According to GGA-PBEsol, the scandium tantalum oxide ScTaO<sub>4</sub> (I-4m2) has an elastic tensor component C<sub>13</sub> of 123.8 GPa, an elastic tensor component C<sub>33</sub> of 190.2 GPa, an elastic tensor component C<sub>44</sub> of 32.66 GPa, a VRH Poisson's ratio of 0.358, a v<sub>L</sub> (polycrystal) of 6.393 km/s and a shear sound speed (polycrystalline) of 3.007 km/s.

According to GGA-PBEsol, the rubidium sodium magnesium arsenide RbNaMg<sub>2</sub>As<sub>2</sub> (P4mm) has an elastic tensor component C<sub>13</sub> of 14.42 GPa, an elastic tensor component C<sub>33</sub> of 22.67 GPa, an elastic tensor component C<sub>44</sub> of 9.41 GPa, a VRH Poisson's ratio of 0.242, a v<sub>L</sub> (polycrystal) of 3.632 km/s and a shear sound speed (polycrystalline) of 2.119 km/s.

According to GGA-PBEsol, the scandium tantalum phosphide ScTaP<sub>2</sub> (R-3m) has an elastic tensor component C<sub>13</sub> of 108.9 GPa, an elastic tensor component C<sub>33</sub> of 217.5 GPa, an elastic tensor component C<sub>44</sub> of 123.3 GPa, a VRH Poisson's ratio of 0.257, a v<sub>L</sub> (polycrystal) of 5.988 km/s and a shear sound speed (polycrystalline) of 3.423 km/s.

At the HSE12 level, In<sub>2</sub>MgGeN<sub>4</sub> (I-42m) shows an elastic tensor component C<sub>13</sub> of 133.4 GPa, an elastic tensor component C<sub>33</sub> of 197.3 GPa, an elastic tensor component C<sub>44</sub> of 114.9 GPa, a VRH Poisson's ratio of 0.294, a v<sub>L</sub> (polycrystal) of 6.594 km/s and a shear sound speed (polycrystalline) of 3.559 km/s.

According to GGA-PBEsol, V4SnN2Se (P-6m2) has an elastic tensor component C<sub>13</sub> of 115.6 GPa, an elastic tensor component C<sub>33</sub> of 302.6 GPa, an elastic tensor component C<sub>44</sub> of 69.43 GPa, a highest spin moment of any atom of 0.364 μB, a VRH Poisson's ratio of 0.360 and a v<sub>L</sub> (polycrystal) of 5.608 km/s.

According to GGA-PBEsol, SnAl<sub>4</sub>SiTe<sub>2</sub> (I-4) has an elastic tensor component C<sub>13</sub> of 38.16 GPa, an elastic tensor component C<sub>33</sub> of 76.42 GPa, an elastic tensor component C<sub>44</sub> of 32.54 GPa, a VRH Poisson's ratio of 0.282, a v<sub>L</sub> (polycrystal) of 4.746 km/s and a shear sound speed (polycrystalline) of 2.615 km/s.

According to HSE03, the magnesium cadmium zinc sulfide MgCd<sub>2</sub>ZnS<sub>4</sub> (R3m) has an elastic tensor component C<sub>13</sub> of 40.74 GPa, an elastic tensor component C<sub>33</sub> of 108.0 GPa, an elastic tensor component C<sub>44</sub> of 18.37 GPa, a VRH Poisson's ratio of 0.343, a v<sub>L</sub> (polycrystal) of 4.789 km/s and a shear sound speed (polycrystalline) of 2.342 km/s.

At the GGA-PBEsol level, Hf<sub>2</sub>MnFeRu<sub>4</sub> intermetallic (I4/mmm) shows an elastic tensor component C<sub>13</sub> of 166.3 GPa, an elastic tensor component C<sub>33</sub> of 331.8 GPa, an elastic tensor component C<sub>44</sub> of 121.0 GPa, a highest spin moment of any atom of 3.281 μB, a VRH Poisson's ratio of 0.293 and a v<sub>L</sub> (polycrystal) of 5.388 km/s.

According to GGA-PBEsol, MgCuZn<sub>2</sub> intermetallic (I-4m2) has an elastic tensor component C<sub>13</sub> of 84.95 GPa, an elastic tensor component C<sub>33</sub> of 84.52 GPa, an elastic tensor component C<sub>44</sub> of 56.26 GPa, an orientationally averaged unscreened plasma frequency of 8.141 eV, an ω<sub>p</sub> (basal plane) of 8.009 eV and a c-axis Drude plasma frequency of 8.398 eV.

According to rVV10, the calcium bismuth selenide Ca<sub>3</sub>Bi<sub>2</sub>Se<sub>6</sub> (R-3m) has an elastic tensor component C<sub>13</sub> of 26.91 GPa, an elastic tensor component C<sub>33</sub> of 57.47 GPa, an elastic tensor component C<sub>44</sub> of 28.74 GPa and a VRH Poisson's ratio of 0.246.

According to GGA-PBEsol, BaRhAl<sub>2</sub> intermetallic (R-3m) has an elastic tensor component C<sub>13</sub> of 24.72 GPa, an elastic tensor component C<sub>33</sub> of 92.07 GPa, an elastic tensor component C<sub>44</sub> of 17.98 GPa, an orientationally averaged unscreened plasma frequency of 4.976 eV, an orientation-averaged ρλ product of 11.64 10⁻¹⁶ Ω m² and a basal-plane ρλ of 8.753 10⁻¹⁶ Ω m².

According to GGA-PBEsol, MgZr2Sn (P4/mmm) has an elastic tensor component C<sub>13</sub> of 75.39 GPa, an elastic tensor component C<sub>33</sub> of 132.2 GPa, an elastic tensor component C<sub>44</sub> of 80.03 GPa, an orientationally averaged unscreened plasma frequency of 4.760 eV, an ω<sub>p</sub> (basal plane) of 4.975 eV and a c-axis Drude plasma frequency of 4.296 eV.

According to GGA-PBEsol, Pb<sub>6</sub>STe<sub>5</sub> (P-3m1) has an elastic tensor component C<sub>13</sub> of 36.51 GPa, an elastic tensor component C<sub>33</sub> of 66.27 GPa, an elastic tensor component C<sub>44</sub> of 45.84 GPa, a VRH Poisson's ratio of 0.255, a v<sub>L</sub> (polycrystal) of 3.177 km/s and a shear sound speed (polycrystalline) of 1.823 km/s.

According to vdW-DF-cx, the indium cadmium fluoride In<sub>2</sub>CdF<sub>4</sub> (I4/mmm) has an elastic tensor component C<sub>13</sub> of 14.21 GPa, an elastic tensor component C<sub>33</sub> of 34.51 GPa, an elastic tensor component C<sub>44</sub> of 19.67 GPa and a VRH Poisson's ratio of 0.235.

At the vdW-DF-C09 level, IrSF (P3m1) shows an elastic tensor component C<sub>13</sub> of 52.79 GPa, an elastic tensor component C<sub>33</sub> of 64.77 GPa, an elastic tensor component C<sub>44</sub> of 34.78 GPa and a VRH Poisson's ratio of 0.274.

At the GGA-PBEsol level, Ga<sub>2</sub>MgGeN<sub>4</sub> (I-42m) shows an elastic tensor component C<sub>13</sub> of 142.2 GPa, an elastic tensor component C<sub>33</sub> of 227.7 GPa, an elastic tensor component C<sub>44</sub> of 140.8 GPa, a VRH Poisson's ratio of 0.272, a v<sub>L</sub> (polycrystal) of 7.516 km/s and a shear sound speed (polycrystalline) of 4.204 km/s.

At the GGA-PBEsol level, CaRb<sub>2</sub>Cl<sub>2</sub>Br<sub>2</sub> (I4/mmm) shows an elastic tensor component C<sub>13</sub> of 8.02 GPa, an elastic tensor component C<sub>33</sub> of 33.75 GPa, an elastic tensor component C<sub>44</sub> of 4.89 GPa, a VRH Poisson's ratio of 0.297, a v<sub>L</sub> (polycrystal) of 3.159 km/s and a shear sound speed (polycrystalline) of 1.696 km/s.

At the GGA-PBEsol level, Mg<sub>2</sub>SrPAs (P3m1) shows an elastic tensor component C<sub>13</sub> of 28.04 GPa, an elastic tensor component C<sub>33</sub> of 95.22 GPa, an elastic tensor component C<sub>44</sub> of 45.04 GPa, a VRH Poisson's ratio of 0.204, a v<sub>L</sub> (polycrystal) of 5.623 km/s and a shear sound speed (polycrystalline) of 3.428 km/s.

At the HSE level, the rhodium aluminum fluoride RhAlF<sub>6</sub> (R-3) shows an elastic tensor component C<sub>13</sub> of 39.12 GPa, an elastic tensor component C<sub>33</sub> of 132.6 GPa, an elastic tensor component C<sub>44</sub> of 76.91 GPa, a VRH Poisson's ratio of 0.100, a v<sub>L</sub> (polycrystal) of 5.054 km/s and a shear sound speed (polycrystalline) of 3.370 km/s.

At the GGA-PBEsol level, MnNi<sub>2</sub>Zn<sub>4</sub> intermetallic (R-3m) shows an elastic tensor component C<sub>13</sub> of 39.06 GPa, an elastic tensor component C<sub>33</sub> of 145.6 GPa, an elastic tensor component C<sub>44</sub> of 31.13 GPa, a highest spin moment of any atom of 3.300 μB, a VRH Poisson's ratio of 0.325 and a v<sub>L</sub> (polycrystal) of 4.447 km/s.

According to GGA-PBEsol, HfIr<sub>2</sub>Ga intermetallic (I4/mmm) has an elastic tensor component C<sub>13</sub> of 188.5 GPa, an elastic tensor component C<sub>33</sub> of 356.4 GPa, an elastic tensor component C<sub>44</sub> of 105.4 GPa, a VRH Poisson's ratio of 0.326, a v<sub>L</sub> (polycrystal) of 4.618 km/s and a shear sound speed (polycrystalline) of 2.347 km/s.

According to GGA-PBEsol, HfIn<sub>2</sub>Sn intermetallic (I-4m2) has an elastic tensor component C<sub>13</sub> of 56.68 GPa, an elastic tensor component C<sub>33</sub> of 141.0 GPa, an elastic tensor component C<sub>44</sub> of 30.38 GPa, a VRH Poisson's ratio of 0.321, a v<sub>L</sub> (polycrystal) of 3.623 km/s and a shear sound speed (polycrystalline) of 1.862 km/s.

According to HSE, the silver zirconium selenide AgZrSe<sub>2</sub> (P-3m1) has an elastic tensor component C<sub>13</sub> of 55.32 GPa, an elastic tensor component C<sub>33</sub> of 107.2 GPa, an elastic tensor component C<sub>44</sub> of 15.90 GPa, a VRH Poisson's ratio of 0.354, a v<sub>L</sub> (polycrystal) of 3.945 km/s and a shear sound speed (polycrystalline) of 1.876 km/s.

According to GGA-PBEsol, the radium strontium fluoride RaSrF<sub>2</sub> (R-3m) has an elastic tensor component C<sub>13</sub> of 22.95 GPa, an elastic tensor component C<sub>33</sub> of 56.49 GPa, an elastic tensor component C<sub>44</sub> of 15.94 GPa, a VRH Poisson's ratio of 0.313, a v<sub>L</sub> (polycrystal) of 3.309 km/s and a shear sound speed (polycrystalline) of 1.726 km/s.